DFT results

We ran DD-r2SCAN on As$_\text{Ga}$ in β-gallium(III) oxide (C2/m) (lowest-energy configuration for each charge state) (remark: not checked against measurements) and found that its lowest principal value of the elastic dipole (positive if it expands the crystal) (charge 0) is 8.4 eV, its middle principal value of the elastic dipole (positive if it expands the crystal) (charge 0) is 11.9 eV and its highest principal value of the elastic dipole (positive if it expands the crystal) (charge 0) is 14.0 eV. When the isolated neutral H–Sn diatomic system (head-on approach along the lowest potential curve found, at the stated c.m. energy) is calculated with scalar-relativistic MP2 (remark: not checked against measurements), the distance of closest approach (at 1000 eV) is 0.2016 Å and the distance of closest approach (at 3000 eV) is 0.1079 Å. We ran HSE06 ΔSCF on r2SCAN+rVV10 geometries on a Si atom (bonded to 3 H and N; Si-N 1.78 Å) of intact adsorbed trisilylamine on bare non-crystalline InGaZnO$_4$ (surface coverage 0.86 nm⁻²) (remark: its lab check passed, but had no case like this; one small patch, and a learned potential made the glass; at best metastable, as a reacted form is lower) and found that its core-level Si 2p3/2 binding energy (from the vacuum level of the adsorbate-free surface, calibrated to one measured line) is 106.68 eV. We ran PBE0-D3(BJ)//ωB97X-D3(BJ) on the gas-phase dissociation ZrEt → Zr + C2H5 (remark: not checked against measurements; a ground state's spin is unsure; an atom's spin-orbit lowering may be too small) and found that its bond dissociation energy at 0 K is 2.48 eV. When a Zn atom (neighbours O at 1.90, 1.93, 2.06 and 2.33 Å; H at 1.99 Å; nearest metal Zn at 2.89 Å; 1.99 Å from the defect) at interstitial H (charge 0; as H on metal; nearest metals Zn at 1.7 Å, Zn at 2.0 Å, Zn at 2.5 Å, In at 2.6 Å and Zn at 3.0 Å) in amorphous In-Ga-Zn oxide (In:Ga:Zn = 5:1:6) is calculated with LAK on r2SCAN geometries (remark: a learned potential made the glass; the structure isn't a minimum in HSE06; this form is never the stable one in HSE06), the net s spin on the atom (in its PAW sphere) is -0.005 electrons, the net p spin on the atom (in its PAW sphere) is 0.003 electrons and the net d spin on the atom (in its PAW sphere) is 0.026 electrons. When the band of the rock of NH2 bonded to Si (the higher in wavenumber of 2 such; one mode per cell) at the reacting site after the step N-H* + HfCp(NMe2)3 → N-Hf(C5H5)(NMe2)2* + HNMe2 on (0001) surface of β-Si$_3$N$_4$ bearing 6.0 NH$_2$ and 6.0 NH per square nanometer (1.5 nm² surface cell) is calculated with DFT (PBEsol) (remark: not checked against measurements; the product may have lower forms), the infrared intensity (per cell, field normal to the surface) is 2.5 km/mol. We ran HSE06-D3//r2SCAN+rVV10 on W(NtBu)2(NMe2)2 adsorbed on α-cristobalite SiO2(101) with 4.9 Si-CH3 per nm² (undissociated, 0.61 molecules/nm²) (remark: not checked against measurements) and found that its adsorption energy (negative if bound) is -0.72 eV. We ran B2GP-PLYP-D3(BJ)//ωB97X-D3(BJ) on the reaction W(CO)$_4$(PF$_3$)(g) + e⁻ → W(CO)$_3$(PF$_3$)⁻(g) + CO(g) (remark: not checked against measurements) and found that its thermochemical threshold energy at 0 K is -0.10 eV. When an isolated pair of neutral Cr and Y atoms (lowest electronic state found, head-on collision, by centre-of-mass energy) is calculated with scalar-relativistic ωB97M-V (remark: not checked against measurements), the distance of closest approach (at 1 eV) is 1.920 Å, the distance of closest approach (at 3 eV) is 1.710 Å, the distance of closest approach (at 10 eV) is 1.492 Å, the distance of closest approach (at 30 eV) is 1.270 Å, the distance of closest approach (at 100 eV) is 1.022 Å and the distance of closest approach (at 300 eV) is 0.804 Å. When an N atom (in C6H18HfN3; bonded to 2 C and Hf, and to Ti of the surface; one of 2 alike) of the adsorbed product of the step Hf(NMe2)4 → Hf(NMe2)3* + NMe2* on clean (100)-oriented TiN surface (surface coverage 0.86 nm⁻²) is calculated with r2SCAN on r2SCAN+rVV10 geometries (remark: the program warned about the relaxation's electronic state; the product may have lower forms), the Bader charge of N (ground state) is -1.32 e and the range of the initial-state N 1s shifts over the like atoms (highest less lowest) is 0.05 eV. We ran RPBE//r2SCAN+rVV10 on the reaction Al* + 3 F* + pyridine(g) → Al vacancy + AlF3(py)(g) (py = pyridine) at a top Al atom (originally bonded to 4 F and 2 O) on AlOF (amorphous) (rebuilt surface geometry, in-plane cell area 1.39 nm²) (remark: not checked against measurements; one site of one small amorphous model) and found that its overall reaction energy per atom removed is 1.51 eV. When the Σ27 (552)[1-10] symmetric tilt grain boundary in bcc Fe is calculated with DFT (r2SCAN) (remark: r2SCAN probably overstates its magnetism), the shortest Fe-Fe distance is 2.32 Å. We ran LAK + Landauer transport on Si substituting for Mo at the asymmetric 60° grain boundary (-9 3 4)/(-5 -1 20) in C11b MoSi2 (antisite coverage 6.63 atoms/nm², most stable arrangement identified) (remark: the same calculation in r2SCAN missed its lab check on pure metals' clean boundaries; a lower structure may exist; sensitive to the cell, as the crystal has few channels; may not be converged) and found that its specific resistance is 38.5 fΩ m², its mean electron reflection probability (incident from the (-9 3 4) grain) is 80.0 %, its mean electron reflection probability (incident from the (-5 -1 20) grain) is 82.5 % and its Landauer conductance per area is 0.02111 ×10¹⁵ S/m². When substitutional Co on the Al site at the Σ3 (111)[1-10] symmetric tilt grain boundary of CsCl-type RuAl (solute on the roomiest Al site, 0.62 nm² of boundary per solute atom) is calculated with DFT (r2SCAN) (remark: not checked against measurements), the segregation energy from a substitutional site in bulk RuAl (negative if bound) is 0.07 eV. When the reaction CCHCHCO* → CCCHCO* + H* on W(110) is calculated with harmonic transition-state theory on rev-vdW-DF2 (remark: this method missed its lab check on barriers), the log10 of the forward rate constant in s⁻¹ (200 °C) is 1.9, the log10 of the forward rate constant in s⁻¹ (300 °C) is 3.9, the log10 of the forward rate constant in s⁻¹ (400 °C) is 5.3 and the log10 of the backward rate constant in s⁻¹ (300 °C, per site at unit coverages) is 2.7. When a Zn atom (neighbours O at 1.92, 1.95, 2.07 and 2.12 Å; H at 1.79 Å; nearest metal In at 3.12 Å; 1.79 Å from the defect) at interstitial H (charge 0; as H on metal; nearest metals Zn at 1.7 Å, Zn at 1.8 Å, Zn at 3.0 Å, In at 3.6 Å and In at 3.7 Å) in amorphous In-Ga-Zn oxide (In:Ga:Zn = 3:1:2) is calculated with LAK on r2SCAN geometries (remark: a learned potential made the glass; the structure isn't a minimum in HSE06; the isotropic part lacks core polarization; this form is never the stable one in HSE06), the isotropic ⁶⁷Zn hyperfine coupling is -63.0 MHz, the principal ⁶⁷Zn hyperfine value (smallest in size) is -42.0 MHz, the principal ⁶⁷Zn hyperfine value (middle in size) is -64.0 MHz and the principal ⁶⁷Zn hyperfine value (largest in size) is -84.0 MHz.